Calculated properties

Formula; Symmetry; System; Method; Result
tetragonal O6RuSr2Ta; P4/mmm; -; SevenNet-l3i5 (machine-learned potential); E_form -2.4 eV per atom
trigonal CdCu2O4Sn; P-3m1; +1.2% (0001) biaxial strain; PET-OMat-S (machine-learned potential); "energy difference ΔE with respect to the unstrained lattice 1.625 meV/atom; average in-plane stress (σxx + σyy)/2 (tensile > 0) 1.417 GPa"